Calculations on CuLiO2Sr (P4_122) with r2SCAN meta-GGA yield a ρ of 4.45 g/cc, a formation energy with respect to competing phases of 106 meV atom⁻¹ and an E_coh of 4.47 eV atom⁻¹.

With r2SCAN meta-GGA, we obtain for Rh(BF4)F2 (I4/mcm) (remark: the magnetic order is undecided) a maximum on-site magnetic moment of 1.60 Bohr magnetons, a net magnetization of 0.29 T, an absolute DOS spin polarization at EF of 54 % and an energetic preference for ferromagnetism over the lowest-lying alternative ordering of 0.0 meV per magnetic atom.

With DFT (PBEsol), we obtain for Co9Ni3ScSn9Zr8 (P31m) a shear modulus of 68 GPa and a Young's modulus of 176 GPa.

Calculations on MgTe (P6_3/mmc) with r2SCAN+rVV10 yield a shear modulus of 30 GPa and a Young's modulus of 75 GPa.

With DFT (PBEsol), we obtain for MnPtSi2 (P2_1/m) a shear modulus of 95 GPa and a Young's modulus of 245 GPa.

With HSE06 hybrid DFT, we obtain for O12RhW3Y (R-3) a computed electronic band gap of 4.0 eV.

Calculations on Co3LaNd (Cmc2_1) with r2SCAN meta-GGA (remark: 4f levels left out) yield a computed electronic band gap of 0.0 eV.

In experiments on O2W (monoclinic, P21/c), the density is 10.8 g/cm³ (298 K). Calculations on O2W (C2/c) with r2SCAN+U yield a ρ of 9.11 g/cc.

Calculations on MnAlO3 (Pnma) with HSE06 hybrid DFT yield a ΔHf of -2.5 eV atom⁻¹.

With r2SCAN meta-GGA, we obtain for As3K2LiO9 (Pn-3) a magnetic moment per atom of 0.0 Bohr magnetons per atom.

Calculations on H2Li2P2Zn3 (I-42d) with r2SCAN meta-GGA yield a magnetic moment per atom of 0.0 Bohr magnetons per atom.

With r2SCAN+rVV10, we obtain for IrNi11Ta6Te12 (Cm) a bulk elastic modulus of 54 GPa.

With r2SCAN+rVV10, we obtain for CoInP (P2_1/m) (no spin) an atomic volume of 16 Å³ per atom.

With r2SCAN meta-GGA, we obtain for Be5CaP4 (P2/m) an atomic volume of 15 Å³ per atom.

With r2SCAN+U+rVV10, we obtain for Cr2MnO8 (P-3) (remark: the magnetic order is undecided) a maximum on-site magnetic moment of 2.52 Bohr magnetons, a net magnetization of 0.25 T and an energetic preference for ferromagnetism over the lowest-lying alternative ordering of 0.0 meV per magnetic atom.

With r2SCAN+rVV10, we obtain for Ge2S6Si (I-42d) a ΔHf of -0.5 eV atom⁻¹.

With HSE06 hybrid DFT, we obtain for Rb3K11(Se3)(PO4)4 (P1) a computed lowest direct bandgap of 2.17 eV and a computed band gap in the presence of spin-orbit coupling of 1.94 eV.

With r2SCAN+U+rVV10, we obtain for F2Ni14O13 (P-3m1) a ΔHf of -1.3 eV atom⁻¹.

With r2SCAN meta-GGA, we obtain for Cu4O4Ta (P2) a ρ of 7.17 g/cc, a formation energy with respect to competing phases of 51 meV atom⁻¹, an E_coh of 5.29 eV atom⁻¹ and a DOS at EF of 0.03 per eV per atom.

Measurements on NiSi (Pnma) find a density of 5.99 g/cm³. Calculations on B20 NiSi (P213) with r2SCAN meta-GGA yield a ρ of 6.48 g/cc, a formation energy with respect to competing phases of 108 meV atom⁻¹, an E_coh of 5.03 eV atom⁻¹ and a DOS at EF of 0.30 per eV per atom.

Calculations on Fe3O6V (Ibca) with r2SCAN+U yield a ΔHf of -1.9 eV atom⁻¹.

With r2SCAN meta-GGA, we obtain for Al6B (P-3m1) a ρ of 2.81 g/cc, a formation energy with respect to competing phases of 22 meV atom⁻¹, an E_coh of 3.95 eV atom⁻¹ and a DOS at EF of 0.31 per eV per atom.

With DFT (PBEsol), we obtain for a (10-10) slab of AcCoNi4 (P-6m2) a surface energy γ of 1.7 J m⁻².

Calculations on CuFeO6Sc2 (C2/m) with r2SCAN+U yield a ρ of 4.64 g/cc and a formation energy with respect to competing phases of 11 meV atom⁻¹.